DFT results

CoLiMnO₄ in Imma, #74 / r2SCAN+U / computed bandgap energy: 2.1 eV
Gd₃S₇Sc₂ in C2/m, #12 / DFT (r2SCAN) / computed bandgap energy: 0.0 eV